DFT results

Q: What does rev-vdW-DF2//r2SCAN+rVV10 give for the etch step *TiF2 + HF(g) → *TiF2-F + H (on 1 O) (HF splitting its H-F bond; once the site has reacted with 2 HF) on bare tetragonal SrTiO3(001), TiO2-ended (1.21 nm² cell) (remark: not checked against measurements; a barrierless path may exist; a lower path may exist; other bonds change too; the product isn't quite the equation's; the reference surface relaxed to a lower form)?
A: The activation barrier in the reverse direction is 1.40 eV.

Task: estimate the rev-vdW-DF2//r2SCAN+rVV10 result for the etch step *Al + *OH + HBr(g) → *Al-Br + H2O(g) (HBr turning OH into H2O) on amorphous Al2O3 with 7.2 OH per nm² (1.11 nm² cell) (remark: not checked against measurements; a higher saddle may lie on the way; a lower path may exist; one patch of a glass that a learned potential made; other bonds change too; the saddle covers only a later part of the step; the saddle covers only part of the step; the surface is metastable, as it has a lower form).
Answer: E_TS − E_products(ads) 0.19 eV

Q: What does HISS give for a Ga dangling bond (backed by two As and one O) near the interface of Al2O3 on Ga-terminated GaAs(001) (0.5 Å into the GaAs from interface 2, the lower cation-terminated (001) face of GaAs against Al2O3, total charge +1, reaction: Ga-H → bare Ga + H in a nearby bond) (remark: one path at one site in one model; not checked against measurements)?
A: The energy of the transition state relative to the final state is 0.16 eV.

Q: What does RPBE//r2SCAN+rVV10 give for the etch step *Zn + *OH + HF(g) → *Zn-F + H2O(g) (HF turning OH into H2O, with its F going to Zn; once the site has reacted with 1 HF) on bare a-InGaZnO4 (surface area of 1.16 nm² per cell) (remark: not checked against measurements; a barrierless path may exist; one patch of a glass that a learned potential made; other bonds change too; the saddle may be that of another motion)?
A: The E_TS − E_products(ads) is 1.01 eV and the overall activation energy with desorption included, taken as the largest climb from any state to a later one is 0.77 eV.

Task: estimate the r2SCAN+rVV10 result for the etch step *Pt + *O → PtO(g) (the Pt is an adatom, and takes O from the terrace) on Pt(111) at a terrace loading of 0.9 O/nm² (surface area of 1.07 nm² per cell) (remark: not checked against measurements; its electronic state is in doubt; the product is barely a minimum).
Answer: E_TS − E_products(ads) 0.02 eV

Q: What does HSE give for an N vacancy near the interface of Si3N4 on the polar faces of GaN (6.0 Å into the GaN from interface 2, the N face, (000-1), of GaN against Si3N4, total charge +2, reaction: H in the N vacancy → the vacancy + H on a nearby anion) (remark: one path at one site in one model; the products have a lower arrangement; not checked against measurements)?
A: The energy of the transition state relative to the final state is 1.26 eV and the energy of reaction (final minus initial state) is 1.11 eV.

Task: estimate the HSE result for a carbon dangling bond with three silicon back bonds near the interface between SiO2 and the polar surfaces of 4H-SiC (0.8 Å into the 4H-SiC from interface 2, the C face, (000-1), of 4H-SiC against SiO2, total charge +1, reaction: C-H → bare C + H in a nearby bond) (remark: one path at one site in one model; this method missed its lab check).
Answer: energy of the transition state relative to the final state 0.82 eV

Q: What does r2SCAN+rVV10 give for a Si3≡Si• dangling bond near the SiO2/Si(001) interface, model 3 (0.8 Å into the Si from interface 2, total charge 0, reaction: Si• + H2 → Si-H + H) (remark: one path at one site in one model; the end was held apart, and is no minimum; a doubtful saddle; no saddle lies above both ends; the same calculation in HSE06 missed its lab check)?
A: The energy of the transition state relative to the final state is 0.00 eV.